DFT results

According to r2SCAN, Na2YbWO4(PO4) in Ibca has a sizes of spin moments (with spin-orbit coupling, Yb) of 0.88 μB and a net spin moment (with spin-orbit coupling) of 0.92 μB per formula unit.
At the r2SCAN level, Th3PuN6 in P-1 shows a sizes of spin moments (with spin-orbit coupling, Pu) of 2.06 μB.
According to r2SCAN+rVV10, YPuCl6 in C2 has a sizes of spin moments (with spin-orbit coupling, Pu) of 4.54 μB and a net spin moment (with spin-orbit coupling) of 4.85 μB per formula unit.
At the r2SCAN level, Li2Ba3NpO6 in C2/m shows a sizes of spin moments (with spin-orbit coupling, Np) of 1.73 μB.